{"compound": "braggite (PdPt3S4)", "method": "r2SCAN+rVV10", "net spin moment [μB per atom]": 0.00}